Calculated properties

Formula; Space group; Case; Method; Result
TiVNi2Ga2; P63/mmc, no. 194; -; DFT (PBE); "calculated density 7.27 g cm⁻³; energy relative to competing phases 35 meV per atom; E_coh 4.64 eV/atom; electronic density of states at the Fermi level N(EF) 0.80 per eV per atom"
MnGeTe3; R-3, no. 148; -; r2SCAN meta-GGA; "calculated density 5.70 g cm⁻³; E_coh 3.05 eV/atom; electronic density of states at the Fermi level N(EF) 0.42 per eV per atom"
SrIr2P2; P3221, no. 154; -; DFT (PBE); "calculated density 9.38 g cm⁻³; energy relative to competing phases -91 meV per atom; E_coh 5.56 eV/atom"
KY2CuS4; Cmcm, no. 63; -; DFT (PBE); "calculated density 3.68 g cm⁻³; energy relative to competing phases -19 meV per atom; E_coh 4.82 eV/atom"
BaLaDyMgS5; Cmc21; -; DFT (PBE); calculated density 4.66 g cm⁻³
Ta9C8O2; R-3m, no. 166; -; r2SCAN+rVV10; "calculated density 13.66 g cm⁻³; energy relative to competing phases 90 meV per atom; E_coh 8.48 eV/atom; electronic density of states at the Fermi level N(EF) 0.23 per eV per atom"
Fe2VSbO6; P1, no. 1; -; r2SCAN+U; "calculated density 5.67 g cm⁻³; energy relative to competing phases 41 meV per atom"
Ca5Pd6Ge6; Im-3m, no. 229; -; r2SCAN meta-GGA; "calculated density 6.27 g cm⁻³; energy relative to competing phases -34 meV per atom; E_coh 4.25 eV/atom; electronic density of states at the Fermi level N(EF) 0.30 per eV per atom"
KCdAs; P63/mmc; -; r2SCAN meta-GGA; "calculated density 4.21 g cm⁻³; energy relative to competing phases 20 meV per atom; E_coh 2.14 eV/atom"
Fe3Co3Si2; P42/mcm, no. 132; -; r2SCAN+rVV10; "calculated density 7.71 g cm⁻³; energy relative to competing phases -19 meV per atom; E_coh 5.32 eV/atom; electronic density of states at the Fermi level N(EF) 0.23 per eV per atom"
BaThV2O8; I-4m2, no. 119; -; r2SCAN meta-GGA; "calculated density 5.28 g cm⁻³; energy relative to competing phases 38 meV per atom; E_coh 6.51 eV/atom"
MgIrGa; Fdd2, no. 43; -; r2SCAN meta-GGA; "calculated density 10.66 g cm⁻³; energy relative to competing phases 54 meV per atom; E_coh 4.35 eV/atom; electronic density of states at the Fermi level N(EF) 0.10 per eV per atom"
perovskite BaHfS3; -; -; r2SCAN meta-GGA; "calculated density 5.55 g cm⁻³; energy relative to competing phases -23 meV per atom; E_coh 5.59 eV/atom"
Y2OsAl4Ge2; I4/mmm, no. 139; -; r2SCAN meta-GGA; "calculated density 5.91 g cm⁻³; energy relative to competing phases -20 meV per atom; E_coh 4.99 eV/atom; electronic density of states at the Fermi level N(EF) 0.37 per eV per atom"
SrMn3O4; P21/m, no. 11; -; r2SCAN+U; "calculated density 4.32 g cm⁻³; energy relative to competing phases 60 meV per atom"
Si2BON3; P-62c; -; r2SCAN meta-GGA; "calculated density 2.48 g cm⁻³; energy relative to competing phases 40 meV per atom; E_coh 6.34 eV/atom"
NiFeS4; P21/c, no. 14; -; r2SCAN meta-GGA; "calculated density 4.74 g cm⁻³; energy relative to competing phases 14 meV per atom; E_coh 3.98 eV/atom"
CsMgH3; R-3m; -; r2SCAN meta-GGA; "calculated density 3.20 g cm⁻³; energy relative to competing phases -1 meV per atom; E_coh 2.21 eV/atom"
ZrW8Al; R3m; -; DFT (PBE); "calculated density 15.97 g cm⁻³; energy relative to competing phases 125 meV per atom; E_coh 7.66 eV/atom; electronic density of states at the Fermi level N(EF) 0.48 per eV per atom"
K2B2S3O13; C2; -; r2SCAN meta-GGA; "calculated density 2.53 g cm⁻³; energy relative to competing phases 42 meV per atom; E_coh 4.85 eV/atom"
NbRh2Zn; Fm-3m; -; r2SCAN meta-GGA; "calculated density 10.32 g cm⁻³; E_coh 5.24 eV/atom; electronic density of states at the Fermi level N(EF) 0.72 per eV per atom"
TlZrSe2; P63/mmc; no spin; r2SCAN meta-GGA; "calculated density 7.42 g cm⁻³; E_coh 4.34 eV/atom; electronic density of states at the Fermi level N(EF) 0.87 per eV per atom"
La3Os2O10; C2/m, no. 12; -; r2SCAN meta-GGA; "calculated density 8.04 g cm⁻³; energy relative to competing phases -47 meV per atom; E_coh 6.30 eV/atom"
Hg2SiTe4; I-4, no. 82; -; r2SCAN+rVV10; "calculated density 6.95 g cm⁻³; energy relative to competing phases -20 meV per atom; E_coh 2.48 eV/atom"